DFT results

crystal; symmetry; method; result
CsNa3P4O12·4H2O; Imm2; DFT-r2SCAN; a-axis hole effective mass 7.1 m₀
Ba2PH; P21/c; r2SCAN+rVV10; "hole eff. mass (b direction) 0.49 m₀; hole mass along an axis tilted 6° from [10−1] 0.73 m₀; hole mass along an axis tilted 8° from [101] 4.9 m₀"
Ag2HgSnTeS3; Cm; r2SCAN+rVV10; "hole eff. mass (b direction) 0.28 m₀; mh* (12° from c*) 1.5 m₀; hole effective mass mh* at 12° from [100] 9.6 m₀"
LiYOSe; P4/nmm; DFT-r2SCAN; "ab-plane hole mass 0.54 m₀; hole eff. mass (c direction) 1.8 m₀"
C11H12Cl2N2OS; P-1; r2SCAN+rVV10; hole mass along an axis tilted 4° from [011] 4.9 m₀
NaScAt4; P2/m; r2SCAN+rVV10; "hole eff. mass (b direction) 0.30 m₀; a-axis hole effective mass 2.1 m₀; hole eff. mass (c direction) 30 m₀"
C16H12N4O2S; P-1; r2SCAN+rVV10; "effective hole mass at 10 degrees from the direction perpendicular to the a–c plane 0.46 m₀; hole effective mass mh* at 7° from [100] 3.1 m₀"
Sn(PF6)F; P1; r2SCAN+rVV10; "hole mass along an axis tilted 18° from [111] 3.9 m₀; hole mass along an axis tilted 16° from [1−1−1] 5.0 m₀"
RbGaHfBr6; P-31c; r2SCAN+rVV10; "ab-plane hole mass 8.4 m₀; hole eff. mass (c direction) 34 m₀"
Rb3Ce2HoS6; C2/m; r2SCAN+rVV10; "hole eff. mass (b direction) 37 m₀; a-axis hole effective mass 38 m₀"
Pb2Cu3B4O11; P2/c; DFT-r2SCAN; "hole eff. mass (b direction) 7.2 m₀; mh* (5° from c*) 33 m₀"
Ag2ZnSiTe4; I-42m; r2SCAN+rVV10; "ab-plane hole mass 0.48 m₀; hole eff. mass (c direction) 0.48 m₀"
CaAlIO6; P-31c; DFT-r2SCAN; "ab-plane hole mass 9.8 m₀; hole eff. mass (c direction) 7.4 m₀"
FrK2TaTe4; I-42m; r2SCAN+rVV10; "ab-plane hole mass 0.94 m₀; hole eff. mass (c direction) 0.78 m₀"
InGaO3 II; -; DFT-r2SCAN; "ab-plane hole mass 4.1 m₀; hole eff. mass (c direction) 1.5 m₀"
K3CeNp2Te6; C2/m; r2SCAN+rVV10; "hole effective mass mh* at 3° from [100] 4.6 m₀; hole eff. mass (b direction) 11 m₀; mh* (3° from c*) 41 m₀"